Sc3Sb2Se (space group Immm), (010) surface, ending in Sc3Sb2Se over Sc3Sb2Se by DFT-r2SCAN → scalar surface stress ½ Tr f (positive if tensile) 1.4 N/m
ZrNiP2(112) surface (space group P4/nmm, #129), outermost layer P, subsurface Zr by DFT-r2SCAN → scalar surface stress ½ Tr f (positive if tensile) 2.6 N/m
Ca3Zn9Al2(100) surface (space group Immm, #71), outermost layer Ca3Zn9Al2, subsurface Ca3Zn9Al2 by DFT-r2SCAN → scalar surface stress ½ Tr f (positive if tensile) 1.3 N/m
LaPt (space group Cmcm), (001) surface, ending in LaPt over LaPt by DFT-r2SCAN → scalar surface stress ½ Tr f (positive if tensile) 1.3 N/m
HoMgSn(001) surface (space group I4/mmm, #139), outermost layer Ho, subsurface Sn by DFT-r2SCAN → scalar surface stress ½ Tr f (positive if tensile) 0.8 N/m
RhTe6Br3(10-10) surface (space group R-3c, #167), outermost layer Br, subsurface Te, Te, Te and RhBr by r²SCAN+rVV10 → scalar surface stress ½ Tr f (positive if tensile) 0.2 N/m
KLi2BO3(011) surface (space group Pnma, #62), outermost layer K, subsurface Li and O by DFT-r2SCAN → scalar surface stress ½ Tr f (positive if tensile) -0.1 N/m
TmPdAl(100) surface (space group Pnma, #62), outermost layer Tm, subsurface Al by DFT-r2SCAN → scalar surface stress ½ Tr f (positive if tensile) 1.1 N/m
La6SiP2Se3(100) surface (space group C2/m, #12), outermost layer La2PSe, subsurface La2SiSe by r²SCAN+rVV10 → scalar surface stress ½ Tr f (positive if tensile) 1.1 N/m
rhombohedral antimony(III) iodide(10-11) surface, outermost layer I, subsurface I and Sb by r²SCAN+rVV10 → scalar surface stress ½ Tr f (positive if tensile) -0.1 N/m
Ni3Cu(102) surface (space group P4/mmm, #123), outermost layer Ni3Cu, subsurface Ni3Cu by DFT-r2SCAN → scalar surface stress ½ Tr f (positive if tensile) 2.1 N/m
KCd4As3(10-14) surface (space group R-3m, #166), outermost layer Cd, subsurface Cd and As by r²SCAN+rVV10 → scalar surface stress ½ Tr f (positive if tensile) 0.2 N/m
Mg2NbRh3(10-12) surface (space group P-3m1, #164), outermost layer Mg2NbRh3, subsurface Mg2NbRh3 by DFT-r2SCAN → scalar surface stress ½ Tr f (positive if tensile) 1.9 N/m
BaZnBi2(103) surface (space group I4/mmm, #139), outermost layer a half-occupied layer of Bi, subsurface Ba by r²SCAN+rVV10 → scalar surface stress ½ Tr f (positive if tensile) 0.3 N/m
perovskite YVO3(100) surface (space group Pnma, #62), outermost layer 2 O, subsurface Y by r²SCAN+U → scalar surface stress ½ Tr f (positive if tensile) 0.2 N/m
S-phase MgCuAl2(010) surface, outermost layer Mg, subsurface 2 Al by DFT-r2SCAN → scalar surface stress ½ Tr f (positive if tensile) 0.0 N/m
MnSn5Se6(10-1) surface (space group C2/m, #12), outermost layer Se, subsurface MnSn5Se4 by r²SCAN+rVV10 → scalar surface stress ½ Tr f (positive if tensile) 0.0 N/m
Sr3Zn4Ge4(010) surface (space group Immm, #71), outermost layer Sr3Zn4Ge4, subsurface Sr3Zn4Ge4 by DFT-r2SCAN → scalar surface stress ½ Tr f (positive if tensile) 0.3 N/m
YbCu4Cd (space group F-43m), (110) surface, ending in half a plane of Cu over YbCu2Cd by DFT-r2SCAN → scalar surface stress ½ Tr f (positive if tensile) 0.8 N/m
AgInSeS(010) surface (space group Cc, #9), outermost layer Ag, subsurface InSeS by r²SCAN+rVV10 → scalar surface stress ½ Tr f (positive if tensile) 0.4 N/m
SnPO3F (stannous monofluorophosphate) (space group P2_1/c, #14), (010) face, outermost layer OF, subsurface Sn by r²SCAN+rVV10 → scalar surface stress ½ Tr f (positive if tensile) 0.2 N/m
AgC6F5 ((pentafluorophenyl)silver(I)) (space group Cmcm, #63), (100) face, outermost layer 2 F, subsurface 2 C by r²SCAN+rVV10 → scalar surface stress ½ Tr f (positive if tensile) 0.1 N/m
Ag3SbS4(100) surface (space group Pmn2_1, #31), outermost layer AgS, subsurface AgSbS2 by DFT-r2SCAN → scalar surface stress ½ Tr f (positive if tensile) 0.1 N/m
BaMg4Zn(001) surface (space group Pmma, #51), outermost layer Ba, subsurface 2 Mg by DFT-r2SCAN → scalar surface stress ½ Tr f (positive if tensile) 0.5 N/m